Computed values

compound  symmetry  system  measured  functional  result
Ba3Sn(PF6)8  Cm  -  -  HSE06+D3  theoretical density 3.24 g/cm³; energy relative to competing phases 5 meV/atom
orthorhombic Zn3OF4  No. 63  -  -  r2SCAN+rVV10  theoretical density 4.88 g/cm³; energy relative to competing phases 61 meV/atom; cohesion energy 3.72 eV atom⁻¹
tetragonal TlAg2InS4  No. 82  -  -  r2SCAN+rVV10  theoretical density 5.56 g/cm³; energy relative to competing phases 30 meV/atom; cohesion energy 3.33 eV atom⁻¹
orthorhombic sodium cuprate(III)  No. 59  -  -  r2SCAN+U+rVV10  theoretical density 4.58 g/cm³; energy relative to competing phases 38 meV/atom
orthorhombic RaBaWO5  No. 62  -  -  DFT-r2SCAN  theoretical density 8.20 g/cm³; energy relative to competing phases 13 meV/atom; cohesion energy 6.11 eV atom⁻¹
orthorhombic Sr5Mg24Ge18  No. 65  -  -  DFT-r2SCAN  theoretical density 3.58 g/cm³; energy relative to competing phases 30 meV/atom; cohesion energy 2.96 eV atom⁻¹; electronic density of states at the Fermi level N(E_F) 0.20 per eV per atom
orthorhombic NaBaInS3  No. 63  -  -  r2SCAN+rVV10  theoretical density 4.37 g/cm³; cohesion energy 3.93 eV atom⁻¹
CaWO4  P2/c  -  CaWO4 (scheelite, I41/a): density = 6.06 g/cm³ (298 K)  DFT-r2SCAN  theoretical density 6.25 g/cm³; energy relative to competing phases 29 meV/atom; cohesion energy 6.40 eV atom⁻¹
tetragonal Li2BaAl2O2N2  No. 83  -  -  DFT-r2SCAN  theoretical density 4.20 g/cm³; energy relative to competing phases 244 meV/atom; cohesion energy 4.83 eV atom⁻¹
Al2SbAs  P-4m2  -  -  r2SCAN+rVV10  theoretical density 4.03 g/cm³; energy relative to competing phases 32 meV/atom; cohesion energy 3.73 eV atom⁻¹
hexagonal Pb3Th2Zr4N4  No. 194  treated as non-magnetic  -  DFT-r2SCAN  theoretical density 10.22 g/cm³; cohesion energy 5.96 eV atom⁻¹; electronic density of states at the Fermi level N(E_F) 0.513 per eV per atom
cubic Li10RhIrPd8In12  No. 216  -  -  r2SCAN+rVV10  theoretical density 8.17 g/cm³; energy relative to competing phases 26 meV/atom; cohesion energy 3.54 eV atom⁻¹; electronic density of states at the Fermi level N(E_F) 0.34 per eV per atom
tetragonal KBa3Sn2TaO10  No. 107  -  -  DFT-r2SCAN  theoretical density 6.81 g/cm³; energy relative to competing phases 7 meV/atom; cohesion energy 5.61 eV atom⁻¹
rhombohedral KLiTlMgSbSe4  No. 160  -  -  r2SCAN+rVV10  theoretical density 4.95 g/cm³; energy relative to competing phases 29 meV/atom; cohesion energy 3.23 eV atom⁻¹
rhombohedral SrBiAlTiO6  No. 146  -  -  DFT-r2SCAN  theoretical density 6.78 g/cm³; energy relative to competing phases 46 meV/atom; cohesion energy 5.78 eV atom⁻¹
cubic LiBiSe2  No. 227  -  -  r2SCAN+rVV10  theoretical density 6.50 g/cm³; energy relative to competing phases -20 meV/atom; cohesion energy 3.22 eV atom⁻¹
rhombohedral ordered Na1.5Li0.5Mo3Se4  No. 148  -  -  DFT-r2SCAN  theoretical density 5.70 g/cm³; energy relative to competing phases 50 meV/atom; cohesion energy 4.09 eV atom⁻¹
rhombohedral In3SbTe4  No. 166  -  -  r2SCAN+rVV10  theoretical density 6.66 g/cm³; energy relative to competing phases 88 meV/atom; cohesion energy 2.88 eV atom⁻¹; electronic density of states at the Fermi level N(E_F) 0.41 per eV per atom
Hf3AgTe  P4/nmm  -  -  r2SCAN+rVV10  theoretical density 11.52 g/cm³; cohesion energy 5.47 eV atom⁻¹; electronic density of states at the Fermi level N(E_F) 0.682 per eV per atom
orthorhombic CsLa3SnTe3  No. 59  -  -  r2SCAN+rVV10  theoretical density 5.62 g/cm³; energy relative to competing phases 18 meV/atom; cohesion energy 4.64 eV atom⁻¹
triclinic CsAgHg2Si2Te6  No. 2  -  -  DFT-PBEsol  theoretical density 5.56 g/cm³; energy relative to competing phases 32 meV/atom
monoclinic Ge3Mo2O12  No. 15  -  -  r2SCAN+rVV10  theoretical density 5.64 g/cm³; energy relative to competing phases 64 meV/atom; cohesion energy 5.36 eV atom⁻¹
cubic Li2CdCl4  No. 227  -  -  r2SCAN+rVV10  theoretical density 3.00 g/cm³; energy relative to competing phases 34 meV/atom; cohesion energy 3.20 eV atom⁻¹
tetragonal MgCoPt2  No. 123  -  -  DFT-r2SCAN  theoretical density 13.64 g/cm³; energy relative to competing phases 52 meV/atom; cohesion energy 4.95 eV atom⁻¹; electronic density of states at the Fermi level N(E_F) 0.37 per eV per atom